| Formula | Space group | Method | Remark | Net magnetic moment [μB/atom] |
|---|---|---|---|---|
| BiCsF6 | R-3 | r2SCAN+rVV10 | - | 0.00 |
| LaCu4Al6 | Pbam | r²SCAN | - | 0.00 |
| yavapaiite-type BaGeP2O8 | C2/m | r²SCAN | - | 0.00 |
| Ta18IrLi17O36 | P-3m1 | r²SCAN | - | 0.00 |
| InMgLi2 | Fm-3m | r²SCAN | - | 0.00 |
| WGa4Mg3Ag8F28 | P1 | r²SCAN | - | 0.00 |
| InCd2CuS4 | I-4 | r²SCAN | - | 0.00 |
| FeSc3C4 | Immm | r²SCAN | - | 0.00 |
| BiSnCdAs | Cc | r2SCAN+rVV10 | - | 0.00 |
| NdCsS2 | P6_3/mmc | r2SCAN+rVV10 | 4f moments left out | 0.00 |
| AlFeCa3Si3O12 | Ia-3 | r2SCAN+U | - | 0.00 |
| zinc-blende GaP | F-43m | r²SCAN | - | 0.00 |